Computed values

Formula; Space group; Method; Reflectance (450 nm) [%]; Reflectance (550 nm) [%]; Reflectance (633 nm) [%]; Reflectance (650 nm) [%]
La3Ta2N6; I4/mmm; r²SCAN; 27; 28; 23; 23